Simulation summary

We ran r²SCAN+rVV10 on a tetragonal InHgAsSe(001) slab (space group No. 115) and found that its surface energy is 0.26 J/m².

We ran r2SCAN on the (101) surface of Ba2CaSbO5F (space group I4mm) (remark: perhaps lowered by a distortion) and found that its surface energy is 1.62 J/m².

We ran r2SCAN on a CaCu5-type Ni5La(30-31) slab and found that its surface energy is 1.86 J/m².

When a tetragonal Cr2B(103) slab (spin polarisation off) is calculated with r2SCAN, the surface energy is 3.93 J/m².